[hybrid DFT (HSE06)] ordered Zr0.75Ti0.25N (space group Pmm2): density of states N(E) averaged over approximately E_F ± 0.2 eV = 0.210 states/eV per atom
[hybrid DFT (HSE06)] Ba2Rh2Ga (space group R-3m): density of states N(E) averaged over approximately E_F ± 0.2 eV = 0.450 states/eV per atom
[DFT (PBEsol)] Fe2Ni2Al (space group R-3m): density of states N(E) averaged over approximately E_F ± 0.2 eV = 1.045 states/eV per atom, spin polarization around the Fermi energy = -54.65 %, isotropic shear modulus μ (Hill approximation) = 59.63 GPa, modulus of elasticity (Hill average) = 161.7 GPa, elastic stiffness coefficient c11 = 344.5 GPa, elastic stiffness coefficient c12 = 144.8 GPa
[HSEsol] NbCu2 (space group I4/mmm), with the lattice vectors of NbPt2: density of states N(E) averaged over approximately E_F ± 0.2 eV = 0.587 states/eV per atom, Fermi-surface average of v_F = 4.096 10⁵ m/s